First-principles data

r2SCAN gives Li₅CuTl₂Pb [Cmmm] a crystallographic density D_x of 6.93 g/cm3, a ΔE vs. competing phases of 105 meV atom⁻¹, a cohesive energy E_c of 2.26 eV atom⁻¹ and an electronic density of states at the Fermi level N(E_F) of 0.31 per eV per atom.
r2SCAN gives Sc3VH8 [Pm-3m] a crystallographic density D_x of 3.29 g/cm3, a ΔE vs. competing phases of 12 meV atom⁻¹, a cohesive energy E_c of 3.57 eV atom⁻¹ and an electronic density of states at the Fermi level N(E_F) of 0.06 per eV per atom.